NEt3 adsorbed on α-cristobalite SiO2(101) with 4.9 single silanols per nm², intact molecule, surface coverage 0.61 nm^-2 by HSE06-D3//r²SCAN+rVV10 (remark: the same calculation in r2SCAN+rVV10 missed its lab check) -> adsorption energy (negative if bound) -1.03 eV
surface-bound C2H2 on silicon-terminated Mo3Si(110) by r²SCAN+rVV10//rev-vdW-DF2 (remark: the same calculation in rev-vdW-DF2 missed its lab check) -> adsorption energy (negative if bound) -2.41 eV, formation energy (against CH4(g) and H2(g)) 2.50 eV
tBuNH2 adsorbed on Si(100)-(2×1), with one OH and one H on each dimer, and every OH on the same side of the row, intact molecule, surface coverage 0.85 nm^-2 by rev-vdW-DF2//r²SCAN+rVV10 (remark: not checked against measurements) -> adsorption energy (negative if bound) -0.91 eV
N2O adsorbed on fluorinated monoclinic ZrO2(-111), with 18.0 F per nm², coverage 0.75 per nm², intact by HSE06-D3//r²SCAN+rVV10 (remark: not checked against measurements; the surface is metastable, as it has a lower form) -> adsorption energy (negative if bound) -0.33 eV
surface-bound Si2Cl6 on silicon-terminated CoSi2(111) by rev-vdW-DF2 (remark: this method missed its lab check) -> adsorption energy (negative if bound) -0.49 eV, formation energy (against HCl(g), SiH4(g) and H2(g)) -5.24 eV
CH3I adsorbed on hydroxylated α-Al2O3(0001), with 15.3 bridging OH per nm², coverage 0.73 per nm², intact by RPBE-D3//r²SCAN+rVV10 (remark: not checked against measurements) -> adsorption energy (negative if bound) -0.45 eV
CH2CNH adsorbed on Al-terminated RuAl(100) by optB88-vdW//rev-vdW-DF2 (remark: the same calculation in rev-vdW-DF2 missed its lab check) -> adsorption energy (negative if bound) -2.53 eV, formation energy (against CH4(g), NH3(g) and H2(g)) 1.70 eV
NO adsorbed on Si-terminated ZrSi2(021) (axes c < a < b) by RPBE//rev-vdW-DF2 (remark: the same calculation in rev-vdW-DF2 missed its lab check; the surface itself rearranges) -> adsorption energy (negative if bound) -1.94 eV, formation energy (against NH3(g), H2O(g) and H2(g)) 2.15 eV
atomic Cl adsorbed on Si-terminated tetragonal MoSi2(112) precovered with 3.2 CH per nm², 1.24 nm² cell by optB88-vdW//rev-vdW-DF2 (remark: the same calculation in rev-vdW-DF2 missed its lab check on clean surfaces) -> adsorption energy (negative if bound) -4.00 eV, change in adsorption energy from the clean surface (positive if weaker) -0.23 eV
SiH3Cl adsorbed on Si-terminated tetragonal WSi2(112) by r²SCAN+rVV10//rev-vdW-DF2 (remark: the same calculation in rev-vdW-DF2 missed its lab check) -> adsorption energy (negative if bound) -0.35 eV, formation energy (against SiH4(g), HCl(g) and H2(g)) -1.14 eV
adsorbed CH3OH on Ir(111) with preadsorbed F at 3.9 atoms/nm², periodic surface cell of 1.03 square nanometres by r²SCAN+rVV10//rev-vdW-DF2 (remark: the same calculation in rev-vdW-DF2 missed its lab check on clean surfaces) -> adsorption energy (negative if bound) -1.80 eV, change in adsorption energy from the clean surface (positive if weaker) -0.91 eV
SiH2(NHtBu)2 adsorbed on β-Si3N4(0001) with 6.0 OH and 6.0 NH per nm², intact molecule, surface coverage 0.67 nm^-2 by r²SCAN+rVV10 (remark: not checked against measurements; the surface is metastable, as it has a lower form) -> adsorption energy (negative if bound) -0.91 eV
Zr(NEtMe)4 adsorbed on Ru(0001), with a quarter layer of O in hcp hollows (2×2), coverage 0.57 per nm², intact by rev-vdW-DF2 (remark: not checked against measurements) -> adsorption energy (negative if bound) -2.34 eV
adsorbed OH on a bare monoclinic HfO2 (001) surface, intact molecule, surface coverage 0.95 nm^-2 by HSE06-D3//r²SCAN+rVV10 (remark: not checked against measurements; the surface is metastable, as it has a lower form; a bond of the surface opens) -> adsorption energy (negative if bound) -2.58 eV
SiMe3Cl adsorbed on bare cubic TaN(100), distorted, intact molecule, surface coverage 0.65 nm^-2 by r²SCAN+rVV10 (remark: this method missed its lab check; the thin slab distorts; the surface is metastable, as it has a lower form; at best metastable, as a reacted form is lower in r2SCAN+rVV10) -> adsorption energy (negative if bound) -0.83 eV
PhEt adsorbed on Mo(111), PhEt: ethylbenzene by r²SCAN+rVV10//rev-vdW-DF2 (remark: the same calculation in rev-vdW-DF2 missed its lab check) -> adsorption energy (negative if bound) -2.41 eV, formation energy (against CH4(g) and H2(g)) 6.17 eV
C2H4* on hexagonal La2O3(0001) hydroxylated to 10.0 OH per nm², intact molecule, surface coverage 0.83 nm^-2 by rev-vdW-DF2//r²SCAN+rVV10 (remark: not checked against measurements; one of several forms of this termination; the surface is metastable, as it has a lower form) -> adsorption energy (negative if bound) -0.27 eV
AlF on Rh(111) by r²SCAN+rVV10//rev-vdW-DF2 (remark: the same calculation in rev-vdW-DF2 missed its lab check; the slab's lower magnetic state isn't used) -> adsorption energy (negative if bound) -3.70 eV, formation energy (against Al(s), HF(g) and H2(g)) -3.24 eV
Ni/Si-terminated NiSi(111) with adsorbed SiCl2I2 by r²SCAN+rVV10//rev-vdW-DF2 (remark: the same calculation in rev-vdW-DF2 missed its lab check) -> adsorption energy (negative if bound) -0.73 eV, formation energy (against HCl(g), SiH4(g), HI(g) and H2(g)) -3.71 eV
TiF3 on Si-precovered (8.8 nm⁻²), Si-terminated C54-TiSi2(111), periodic surface cell of 1.36 square nanometres by r²SCAN+rVV10//rev-vdW-DF2 (remark: the same calculation in rev-vdW-DF2 missed its lab check on clean surfaces) -> adsorption energy (negative if bound) -1.68 eV, change in adsorption energy from the clean surface (positive if weaker) 0.10 eV
CF3COOH on W(110) bearing a (2×1) half layer of O at threefold sites, intact molecule, surface coverage 0.88 nm^-2 by rev-vdW-DF2 (remark: not checked against measurements) -> adsorption energy (negative if bound) -1.20 eV
CH3/Al3Sc(111) adsorption system (Al/Sc-terminated, 13.8 Al/nm² preadsorbed), periodic surface cell of 1.16 square nanometres by r²SCAN+rVV10//rev-vdW-DF2 (remark: the same calculation in rev-vdW-DF2 missed its lab check on clean surfaces) -> adsorption energy (negative if bound) -1.92 eV, change in adsorption energy from the clean surface (positive if weaker) 0.14 eV
Br2/Ge(100) adsorption system, bare p(2×2) substrate with buckled dimers, intact molecule, surface coverage 0.78 nm^-2 by rev-vdW-DF2//r²SCAN+rVV10 (remark: the same calculation in r2SCAN+rVV10 missed its lab check; the gap nearly closes, so it's sensitive to the cell and method; at best metastable, as a reacted form is lower in r2SCAN+rVV10) -> adsorption energy (negative if bound) -0.93 eV
CO adsorbate on the (110) face of chlorinated rutile TiO2, 2.6 terminal Cl/nm² and 2.6 bridging Cl/nm², intact molecule, surface coverage 0.87 nm^-2 by HSE06-D3//r²SCAN+rVV10 (remark: not checked against measurements; depends on the slab's thickness) -> adsorption energy (negative if bound) -0.60 eV